First-principles data

Task: estimate the PBEsol on r2SCAN geometries result for the four-layer ABC-stacked (cubic) inclusion on (0001) in InN (indium mononitride) (P63mc) (two-interface total) (remark: not checked against measurements).
Answer: fault energy 137 mJ/m²

Q: What does r²SCAN give for the APB on (110) in AlSb (aluminium antimonide) (F-43m) (p-type, carrier concentration 10×10²⁰ cm⁻³) (remark: not checked against measurements)?
A: The fault energy is 378 mJ/m².

Task: estimate the LDA on r2SCAN geometries result for the CTB on (111) in Ge (germanium) (Fd-3m) (3% compressive strain normal to the plane, including the work done against the constant normal stress) (remark: not checked against measurements).
Answer: fault energy 41.2 mJ/m²

Q: What does PBEsol on r2SCAN geometries give for the intrinsic stacking fault on (111) in ZnSe (F-43m) (with 2×10²⁰ free holes per cm³) (remark: not checked against measurements)?
A: The fault energy is 19.6 mJ/m².

Task: estimate the HSE06 on r2SCAN geometries result for an intrinsic fault in the stacking of the (111) planes of a random zincblende InP0.25As0.75 alloy (solute atoms not allowed to segregate) (remark: the same calculation in r2SCAN missed its lab check).
Answer: fault energy 23.3 mJ/m²

Task: estimate the r²SCAN result for the I2-type BSF on (0001) in SiC (carborundum) (P63mc).
Answer: fault energy -43.8 mJ/m² and fault energy before relaxation -42.0 mJ/m²

Q: What does PBEsol on r2SCAN geometries give for the (111) intrinsic stacking fault in BN (boron nitride) (F-43m) (p-type, carrier concentration 10×10²⁰ cm⁻³) (remark: not checked against measurements)?
A: The fault energy is 172 mJ/m².

Task: estimate the HSE06 on r2SCAN geometries result for the I1-type BSF on (0001) in InP (indium monophosphide) (P63mc) (remark: not checked against measurements).
Answer: fault energy -9.7 mJ/m²

Q: What does r²SCAN give for the I1-type BSF on (0001) in Be (beryllium) (P63/mmc) (remark: not checked against measurements)?
A: The fault energy is 241 mJ/m² and the fault energy before relaxation is 247 mJ/m².

Task: estimate the r²SCAN result for the (111) intrinsic stacking fault in Pt (platinum) (Fm-3m) (biaxially stretched by 2% in the plane) (remark: not checked against measurements).
Answer: fault energy 412 mJ/m²

Q: What does RPBE on r2SCAN geometries give for the I2 stacking fault on the (0001) plane of a chemically disordered hcp Ti0.833Al0.167 alloy (solute atoms not allowed to segregate) (remark: the same calculation in r2SCAN missed its lab check)?
A: The fault energy is 134 mJ/m².

Q: What does PBEsol on r2SCAN geometries give for the 3-layer microtwin on (111) in Al (aluminium) (Fm-3m) (two-interface total) (remark: not checked against measurements)?
A: The fault energy is 111 mJ/m².

Q: What does LDA on r2SCAN geometries give for the stacking fault with (001) as the fault plane in TiGe2 (titanium digermanide) (Fddd) (R = 1/4[110], b < a < c setting) (remark: the same calculation in r2SCAN missed its lab check)?
A: The fault energy is 205 mJ/m².

Q: What does HSE06 on r2SCAN geometries give for the inclusion of four hexagonally stacked layers on (111) in ZnS (F-43m) (both faces together) (remark: not checked against measurements)?
A: The fault energy is 11.8 mJ/m².

Q: What does PBEsol on r2SCAN geometries give for an intrinsic fault in the stacking of the (111) planes of a random zincblende ZnSe0.5S0.5 alloy (solute atoms not allowed to segregate) (remark: the same calculation in r2SCAN missed its lab check)?
A: The fault energy is 15.2 mJ/m².

Task: estimate the r²SCAN result for the I2-type BSF on (0001) in GaN (gallium mononitride) (P63mc) (p-type, carrier concentration 10×10²⁰ cm⁻³) (remark: not checked against measurements).
Answer: fault energy 52.0 mJ/m²

Q: What does LDA on r2SCAN geometries give for the I1-type BSF on (0001) in Zr (zirconium) (P63/mmc) (normal strain of +3% across the plane (positive = tensile), σ⊥ held at the resulting value and its work included) (remark: not checked against measurements)?
A: The fault energy is 145 mJ/m².

Task: estimate the LDA on r2SCAN geometries result for the APB on (110) in RhAl (rhodium aluminide) (Pm-3m) (R = 1/2[1-11], after in-plane translation from the ideal configuration, in-plane biaxial strain ε = +2%) (remark: the same calculation in r2SCAN missed its lab check).
Answer: fault energy 746 mJ/m²

Q: What does PBEsol on r2SCAN geometries give for the CTB on (111) in Ru (elemental ruthenium) (Fm-3m) (normal strain of +3% across the plane (positive = tensile), σ⊥ held at the resulting value and its work included) (remark: not checked against measurements)?
A: The fault energy is -166 mJ/m².

Q: What does LDA on r2SCAN geometries give for the antiphase boundary on (110) in RuAl (Pm-3m) (with a shift of 1/2[1-11], after sliding sideways from the ideal structure, under 2% compressive biaxial strain in the plane) (remark: the same calculation in r2SCAN missed its lab check)?
A: The fault energy is 568 mJ/m².

Q: What does RPBE on r2SCAN geometries give for the superlattice extrinsic stacking fault on (111) in Al3Sc (Pm-3m) (with a shift of 1/3[-1-12] on each of two neighbouring planes) (remark: the same calculation in r2SCAN missed its lab check)?
A: The fault energy is 128 mJ/m².

Task: estimate the HSE06 on r2SCAN geometries result for the extrinsic stacking fault (ESF) on (111) in InSb (indium monoantimonide) (F-43m) (remark: not checked against measurements; the cell has little or no gap).
Answer: fault energy 31.6 mJ/m²

Task: estimate the HSE06 on r2SCAN geometries result for the APB on (110) in GaP (gallium monophosphide) (F-43m) (hole-doped to 10×10²⁰ free carriers/cm³, after lateral sliding from ideal registry) (remark: not checked against measurements; the cell has little or no gap).
Answer: fault energy 455 mJ/m²

Q: What does LDA on r2SCAN geometries give for the (111) intrinsic stacking fault in AlAs (aluminium arsenide) (F-43m) (normal strain of +3% across the plane (positive = tensile), σ⊥ held at the resulting value and its work included) (remark: not checked against measurements)?
A: The fault energy is 12.2 mJ/m².

Task: estimate the PBEsol on r2SCAN geometries result for the APB on (110) in InAs (indium monoarsenide) (F-43m) (translated parallel to the fault from the ideal position, compressed 3% perpendicular to it at constant stress, mechanical work included) (remark: not checked against measurements).
Answer: fault energy 373 mJ/m²

Q: What does r²SCAN give for the superlattice intrinsic stacking fault on (111) in Ni3Ga (Pm-3m) (with a shift of 1/3[-1-12]) (remark: this method missed its lab check)?
A: The fault energy is -11.0 mJ/m².

Q: What does PBEsol on r2SCAN geometries give for the I1-type BSF on (0001) in CdSe (cadmium(II) selenide) (P63mc) (remark: not checked against measurements)?
A: The fault energy is -1.6 mJ/m².

Task: estimate the PBEsol on r2SCAN geometries result for the APB on (110) in GaAs (gallium monoarsenide) (F-43m) (after in-plane rigid-body translation from the ideal structure, free electron concentration 10×10²⁰ cm⁻³) (remark: not checked against measurements).
Answer: fault energy 391 mJ/m²

Q: What does LDA on r2SCAN geometries give for the (111) CSF in TiAl (titanium monoaluminide) (P4/mmm) (one half-crystal displaced by 1/6[-211] relative to the other) (remark: the same calculation in r2SCAN missed its lab check)?
A: The fault energy is 370 mJ/m².

Task: estimate the LDA on r2SCAN geometries result for the I2-type BSF on (0001) in Ti (titanium) (P63/mmc) (3% compressive strain normal to the plane, including the work done against the constant normal stress) (remark: not checked against measurements).
Answer: fault energy 360 mJ/m²

Task: estimate the HSE06 on r2SCAN geometries result for the antiphase boundary on (110) in GaSb (F-43m) (under 3% tensile strain along the plane's normal, counting the work against that constant stress) (remark: not checked against measurements).
Answer: fault energy 206 mJ/m²

Q: What does RPBE on r2SCAN geometries give for the I1 stacking fault on (0001) in Os (P63/mmc) (under 2% compressive biaxial strain in the plane) (remark: not checked against measurements)?
A: The fault energy is 339 mJ/m².